{"formula": "InCs2Br4Cl", "sg": "I4mm, #107", "xc": "DFT (r2SCAN)", "volume [Å³ per atom]": 40.7}
{"formula": "Mg4SrGe3", "sg": "P4/mmm, #123", "xc": "DFT (r2SCAN)", "density of states within about 0.4 eV of the Fermi level [states/eV per atom]": 0.138}